{"formula": "Al2Ti5C3", "sg": "No. 166", "case": "neutral Ti monovacancy (V_Ti) (site 1 of 3), supercell size: 40 atoms, reference: pure elements", "xc": "r²SCAN", "remark": "doubtful: it includes the strain energy of another functional's geometry", "formation energy [eV]": 7.79}
{"formula": "Sn5S7Se3", "sg": "No. 156", "xc": "PET-OMat-S+D3(BJ) (machine-learned potential)", "enthalpy of formation [eV per atom]": -0.49}